amorphous Al2O3 with 7.2 OH per nm², carrying the product of MoF6 → MoF5* + F* (with one of the surface's O pulled off it and onto the Mo in the product's settled form, so that the unit has no bond to the surface), reaction MoOF5* + H2 → MoHF5(OH)*, 1.11 nm² cell by r2SCAN+rVV10 (remark: one patch of a glass that a learned potential made; the precursor's own reaction is doubtful; the slab has a lower form) -> partial charge of the reacting O atom at the transition state from Bader analysis -0.85 e, partial charge of the reacting Mo atom at the transition state from Bader analysis 2.97 e
methylated amorphous SiO2 (a model of SiOCH), with 2.8 Si-CH3 and 1.4 OH per nm², carrying the product of Ru(chd)(CO)3 → Ru(chd)(CO)2* + CO, reaction Ru(chd)(CO)2* + H2 → Ru(chd)(CO)2(H2) (which leaves the surface), 1.45 nm² surface unit cell by r2SCAN+rVV10 (remark: one patch of a glass that a learned potential made; the slab may have a lower form) -> partial charge of the reacting O atom at the transition state from Bader analysis -1.45 e, partial charge of the reacting Ru atom at the transition state from Bader analysis 0.77 e
AlN(0001), with OH on three in four of the top Al atoms and H2O on the rest, etch step *Al + *OH + HF(g) → *Al-F + H2O(g) (HF turning OH into H2O), 1.00 nm² cell by r2SCAN+rVV10 (remark: the polar slab has an unscreened field; the surface is metastable, as it has a lower form) -> TS Bader partial charge on the reacting O atom -1.43 e, TS Bader partial charge on the reacting F atom -0.80 e, TS Bader partial charge on the reacting H atom 0.70 e
hydroxylated monoclinic ZrO₂(1̄11) with 4.5 bridging OH nm⁻², reaction O-H* + Mo(MeCp)(CO)2(NO) → O-Mo(CO)2(NO)* + MeCpH (Mo(MeCp)(CO)2(NO) = dicarbonyl(methylcyclopentadienyl)(nitrosyl)molybdenum), 1.33 nm² surface unit cell by r2SCAN+rVV10 -> partial charge of the reacting O atom at the transition state from Bader analysis -1.22 e, partial charge of the reacting H atom at the transition state from Bader analysis 0.34 e, partial charge of the reacting Mo atom at the transition state from Bader analysis 1.69 e